HSE06 gives Cr2AlC(11-20) surface [R-3m] (4.2 Å thick film) an average DOS within approximately ±0.2 eV of the Fermi level of 0.240 states/eV per atom, a spin polarization near the Fermi level of 0.71 % and a max. atomic spin moment ms of 2.934 μB. optB88-vdW predicts that the (11-20) surface of Cu3Al4 [R-3m] (5.6 Å film) has an average DOS within approximately ±0.2 eV of the Fermi level of 0.376 states/eV per atom. LDA predicts that AgSn4Se5(110) surface [I4/m] (13.0 Å thick film) has an average DOS within approximately ±0.2 eV of the Fermi level of 0.357 states/eV per atom. LDA gives Nb2W2Mo [Fmm2] an average DOS within approximately ±0.2 eV of the Fermi level of 0.546 states/eV per atom. r²SCAN+D3(BJ) predicts that Cu8Al3(100) surface [C2/m] (8.0 Å thick film) (remark: doubtful) has an average DOS within approximately ±0.2 eV of the Fermi level of 0.337 states/eV per atom. HSE06 gives PdAu2Cu2Zn2(001) surface [C2/m] (6.3 Å thick film) an average DOS within approximately ±0.2 eV of the Fermi level of 0.296 states/eV per atom. HSEsol gives VMoC(11-20) surface [P3m1] (4.4 Å thick film) an average DOS within approximately ±0.2 eV of the Fermi level of 0.466 states/eV per atom. LDA predicts that CaMg5Cu2 [Immm] has an average DOS within approximately ±0.2 eV of the Fermi level of 0.486 states/eV per atom. r²SCAN gives MnCu4In(10-10) surface [P6_3mc] (12.7 Å thick film) an average DOS within approximately ±0.2 eV of the Fermi level of 0.370 states/eV per atom and a spin polarization near the Fermi level of -9.90 %. HISS gives MgSc3Au2 [P4/mmm] an average DOS within approximately ±0.2 eV of the Fermi level of 0.513 states/eV per atom. PBEsol gives MnPt5 [Cmmm] an average DOS within approximately ±0.2 eV of the Fermi level of 1.057 states/eV per atom, a spin polarization near the Fermi level of 22.37 %, a Hill-averaged shear modulus GH of 91.61 GPa, a VRH Young's modulus of 245.7 GPa, a max. atomic spin moment ms of 3.727 μB and a Poisson's ratio νH in the Hill approximation of 0.341. TM gives CoPd2Al3(101) surface [P4/mmm] (11.1 Å thick film) an average DOS within approximately ±0.2 eV of the Fermi level of 0.470 states/eV per atom, a spin polarization near the Fermi level of 7.75 % and a max. atomic spin moment ms of 0.502 μB. PBEsol predicts that Sc2BiS(11-20) surface [R-3m] (5.7 Å thick film) has an average DOS within approximately ±0.2 eV of the Fermi level of 0.557 states/eV per atom. r²SCAN gives Sr6RhSb2(10-10) surface [P-62m] (22.5 Å thick film) an average DOS within approximately ±0.2 eV of the Fermi level of 0.572 states/eV per atom. LDA predicts that Ba2Rh2Zn [R-3m] has an average DOS within approximately ±0.2 eV of the Fermi level of 0.774 states/eV per atom. AM05 gives Y3Pd2Zn(10-10) surface [P-3m1] (4.3 Å thick film) an average DOS within approximately ±0.2 eV of the Fermi level of 0.859 states/eV per atom.